Calculated properties

## Mo(110), with half a layer of O in threefold hollows (2×1), surface Mo atom (bonded to 2 O and 10 Mo, and to Cl of the adsorbate; 1.1 Å below the adsorbate-free surface's top heavy atom; one of 2 alike) beside the adsorbed product of the step TiCl4 → TiCl3* + Cl*, coverage 0.89 per nm²
r2SCAN ΔSCF on r2SCAN+rVV10 geometries results
remark: its lab check passed, but had no case like this; the product may have lower forms
Mo 3d5/2 BE (vs. EF, one-point calibration to experiment): 228.33 eV
ΔEB(Mo 3d5/2) relative to the substrate line: 0.44 eV
Mo 3d5/2 core-level shift excluding final-state screening, relative to the same line of the substrate: 0.53 eV
core-hole screening contribution to the Mo 3d5/2 BE shift relative to the substrate signal: -0.09 eV